Calculated properties

crystal & case & theory & remark & result \\
\hline
unsupported (111) thin film of brookite-phase TiO₂ with 4 cation layers & indexed on a 9.2 × 5.4 × 5.1 Å cell, with 7 H2O taken up on each face per 74 Å² cell & r2SCAN+rVV10 & not checked against measurements & cation Bader charge averaged over cation layer 1 on both sides (layer 1 = outermost) 2.34 e; cation Bader charge averaged over cation layer 2 on both sides (layer 1 = outermost) 2.35 e \\
freestanding Hf₀.₅Zr₀.₅O₂ membrane with (011) faces and 8 cation layers, derived from the polar oIII polymorph (Pca2_1) & polar axis c, Hf and Zr in alternate planes, at +1.5% biaxial strain, bare & r2SCAN+rVV10 & not checked against measurements; it may have no barrier to the lower form; only metastable & cation Bader charge averaged over cation layer 1 (layer 1 at the positive polar face) 2.57 e; cation Bader charge averaged over cation layer 2 (layer 1 at the positive polar face) 2.65 e; cation Bader charge averaged over cation layer 3 (layer 1 at the positive polar face) 2.67 e; cation Bader charge averaged over cation layer 4 (layer 1 at the positive polar face) 2.67 e; cation Bader charge averaged over cation layer 5 (layer 1 at the positive polar face) 2.67 e; cation Bader charge averaged over cation layer 6 (layer 1 at the positive polar face) 2.67 e \\
a free-standing (110) film of 4 cation layers cut from rutile (P42/mnm) SnO2 & 2×1 cell, with 1 × (3 O replaced by 2 N) on each face per 43 Å² cell & r2SCAN+rVV10 & not checked against measurements & cation Bader charge averaged over cation layer 1 on both sides (layer 1 = outermost) 2.34 e; cation Bader charge averaged over cation layer 2 on both sides (layer 1 = outermost) 2.60 e \\
unsupported (100) nanosheet comprising 6 cationic layers of c-ZrO₂ (Fm-3m) & with 1 H2O taken up on each face per 26 Å² cell & r2SCAN+rVV10 & not checked against measurements; the film left that phase as it relaxed, and what it became depends on the search & cation Bader charge averaged over cation layer 1 on both sides (layer 1 = outermost) 2.66 e; cation Bader charge averaged over cation layer 2 on both sides (layer 1 = outermost) 2.68 e; cation Bader charge averaged over cation layer 3 on both sides (layer 1 = outermost) 2.68 e \\